Calculated properties

Crystal	Space group	Case	Functional	Remark	Result	measured
Cs₄P₂Zn	R3̄m	-	HSE06	-	calculated energy band gap 1.42 eV	-
GeLa₂Sn	Pm	-	LAK	doubtful: it includes the strain energy of another functional's geometry	LaSn–LaGe mixing energy (Cmcm endmembers as reference) 23.18 meV/atom	-
aluminium nitride	-	-	r²SCANh	-	calculated minimum direct band gap 5.646 eV	band gap = 6.2 eV (wurtzite, 300 K, direct)
Hf₂InTi₂	Immm	-	r2SCAN	-	V/N 20.1 A^3/atom	-
thallium(I) orthovanadate	Imm2	-0.75% uniaxial strain along [100]	PBEsol	-	V/N 19.1 A^3/atom	-
Bi₃GaHf₂	P4̄m2	-4.5% biaxial strain in the (001) plane, other dimensions held	r2SCAN	-	lowest q = 0 optical phonon frequency ν_opt (minus sign if imaginary) 69.32 1/cm	-
AlHf₄N₄	I4/m	at 16 GPa	r2SCAN	-	lowest q = 0 optical phonon frequency ν_opt (minus sign if imaginary) 131.7 1/cm	-
SnS2	Fd-3m	-2.4% uniaxial strain along [001]	HSE06	-	lowest q = 0 optical phonon frequency ν_opt (minus sign if imaginary) 62.26 1/cm	-
AuCLa₂Rh	P4/mmm	-	PET-MAD-S 1.6 (machine-learned potential)	-	V/N 22.1 A^3/atom	-
InScZr	I4mm	-	PBEsol	-	formation energy from the elements -0.32 eV/atom	-
Li₃PSSe₃	Cm	-	PBEsol	-	vt (polycrystal) 1.741 km/s; elastic Debye temperature θD 209.7 K	-
rhenium triboride	R3̄m	-	r2SCAN	-	calculated density 10.02 g cm⁻³; mean nearest-neighbour distance 1.831 Å; cell parameter a 5.167 Å; c-axis lattice parameter 9.403 Å; mean bond length between the Re site and its 12 nearest neighbours 2.329 Å	-
Ge₃Ti₂Zn	Amm2	-	r2SCAN	without LO-TO splitting	highest optical phonon frequency at Γ 310 1/cm	-
GaRu₄Sc₂Zn	P4/mmm	-	optB88-vdW	-	DOS within ~0.2 eV of EF 1.090 states/eV per atom	-
AsPS₃	Pc	-	LDA	doubtful: it relaxed to a cell whose proportions differ from the given one's by over 8%	calculated energy band gap 1.42 eV	-
CdPSeTl	R3m	-	GAM	doubtful: the gap is so narrow that the bands may be crossed or inverted	calculated minimum direct band gap 0.054 eV	-
FSTb	P4/nmm	-	WC	-	DOS within ~0.2 eV of EF 4.731 states/eV per atom; DOS spin polarization near EF -100 %; highest spin magnetic moment among all atomic sites 5.894 μB	-
AlC₂TaTi₂	P3m1	-	PBEsol	-	bulk modulus K 184 GPa	-
Ba₂H₄Pd	I4/mmm	-	LAK	-	formation energy from the elements -0.66 eV/atom	-
SrCu2Ge	R-3m	-	N12	-	V/N 19.9 A^3/atom	-
CuV	Pm3̄m	-	OFR2	-	V/N 12.5 A^3/atom	-
BaSrSnS4	Ama2	-	BEEF-vdW	-	Sr₂SnS₄–Ba₂SnS₄ mixing energy (Ama2 endmembers as reference) -2.594 meV/atom	-
Co₄Nb₃V	I4/mmm	-	PBEsol	-	DOS within ~0.4 eV of EF 1.144 states/eV per atom; GH 63.87 GPa; VRH-averaged elastic modulus E 175.3 GPa; highest Γ-point phonon frequency of the simulation cell 294.6 1/cm; CoV–CoNb mixing energy (P4/mmm endmembers as reference) 28.53 meV/atom; Poisson's ratio (Hill) 0.372	-
Al₂As₂In₃P₃	Imm2	on the lattice of In3Ga2P3As2	r²SCANh	-	calculated energy band gap 1.99 eV	-